{"compound": "MnCo", "space_group": "P-6m2", "system": "(11-20) surface plane, d_slab = 4.9 Å", "method": "DFT (PBEsol)", "remark": "doubtful", "workfunction [eV]": 4.3}
{"compound": "NiAs2", "system": "(111) film, about 10 Å thick, with Bi for the outermost As", "method": "DFT (r2SCAN)", "workfunction [eV]": 4.0}